{"compound": "rhombohedral Ca2CuO2Br", "space_group": "R-3m, rhombohedral", "system": "with the lattice vectors of Ca2CuO2Cl", "method": "M06", "calculated direct band gap [eV]": 5.209}
{"compound": "MgAg2GeSe4", "space_group": "I-4", "method": "M06-SX", "calculated direct band gap [eV]": 1.792}
{"compound": "triclinic MgGa2S3Se", "space_group": "P1, triclinic", "method": "M06", "calculated direct band gap [eV]": 4.178}
{"compound": "monoclinic BiAsTe3", "space_group": "Cm, monoclinic", "method": "r2SCAN+rVV10", "calculated direct band gap [eV]": 0.494}
{"compound": "Na2Mg2PSb", "space_group": "P4mm", "method": "evGW0@r2SCAN", "calculated direct band gap [eV]": 1.945}
{"compound": "tetragonal Li2RaPbSe4", "space_group": "I-42m, tetragonal", "method": "HISS", "calculated direct band gap [eV]": 2.124, "hole conductivity effective mass (directional harmonic mean) [m_0]": 0.776, "G_VRH [GPa]": 16.38, "Young's modulus (Voigt–Reuss–Hill average) [GPa]": 42.22, "C11 [GPa]": 59.15, "C12 [GPa]": 28.44}
{"compound": "B2Al2N3As", "space_group": "Cmm2", "method": "HISS", "remark": "doubtful", "calculated direct band gap [eV]": 0.401}
{"compound": "KLaTi2O6", "space_group": "C2/m", "system": "+2% uniaxial strain along [010], other dimensions held", "method": "HSE06", "calculated direct band gap [eV]": 5.154}
{"compound": "orthorhombic Sr2PdO4", "space_group": "Cmmm, orthorhombic", "method": "SCAN+rVV10", "calculated direct band gap [eV]": 1.296}
{"compound": "orthorhombic Sr3PbS4", "space_group": "Pmmm, orthorhombic", "method": "r2SCAN0", "calculated direct band gap [eV]": 3.926}
{"compound": "rhombohedral Cs2K2ZnP2", "space_group": "R-3m, rhombohedral", "system": "+0.75% (11-20) biaxial strain", "method": "vdW-DF3-opt1", "calculated direct band gap [eV]": 1.043}
{"compound": "tetragonal ordered RbMgP0.5Sb0.5", "space_group": "P4mm, tetragonal", "method": "PBEsol", "calculated direct band gap [eV]": 1.117}
{"compound": "rhombohedral Ga2AlB2P5", "space_group": "R3m, rhombohedral", "method": "r2SCAN0+SOC", "calculated direct band gap [eV]": 2.459}
{"compound": "hexagonal Mg3BN3", "space_group": "P6_3/m, hexagonal", "system": "P = 3 GPa", "method": "HSE06", "calculated direct band gap [eV]": 3.908}
{"compound": "HP3-SiS2", "system": "-0.8% (001) biaxial strain", "method": "HSE06", "calculated direct band gap [eV]": 4.304}
{"compound": "orthorhombic Al4GeHfO10", "space_group": "Amm2, orthorhombic", "method": "HSE06", "calculated direct band gap [eV]": 5.884}